First-principles data

wolframite-type NbScO4 (P2/c), Ni_Sc, 1 in 4
functional: r²SCAN
M_tot per cell: 3 μB
maximum atom-resolved spin moment: 1.995 μB

spinel ZnGa2O4 (Fd-3m), V substituting for Zn, 1 in 4
functional: WC
remark: doubtful: the moment doesn't fit the electron count, so bands are partly filled on this k-mesh
M_tot per cell: 2.708 μB
maximum atom-resolved spin moment: 2.337 μB